monoclinic Ga8IrRh2 in C2/m, no. 12 by r²SCAN → energy of formation -0.40 eV per atom
tetragonal Cr2CaSr4O6S2 in P-4m2, no. 115 by r²SCAN → energy of formation -2.65 eV per atom
AgFe2S3 in P21/c by r²SCAN → energy of formation -0.50 eV per atom
hexagonal Mn2Si in P-62m, no. 189 by r²SCAN → energy of formation -0.32 eV per atom